| Formula | Symmetry | Case | Functional | Remark | Band gap of the r2SCAN starting point for G0W0 [eV] |
|---|---|---|---|---|---|
| calcite-type VBO3 | R-3c | start: r²SCAN | DFT (r2SCAN) | - | 0.40 |
| CuZn2InSe4 | Cm | - | derived from DFT (r2SCAN) | - | 0.26 |
| TiV2O4 | Fd-3m | start: r²SCAN | DFT (r2SCAN) | - | 0.86 |
| perovskite TmCoO3 | - | - | derived from DFT (r2SCAN) | 4f levels left out | 1.13 |
| ullmannite-type BiIrS | - | - | derived from DFT (r2SCAN) | - | 1.02 |
| Mg4HgSe5 | R3m | - | derived from DFT (r2SCAN) | - | 1.24 |
| Li6Sn2O7 | C2/c | - | derived from DFT (r2SCAN) | - | 3.02 |
| Y3CuSiS7 | P63 | - | derived from DFT (r2SCAN) | - | 2.07 |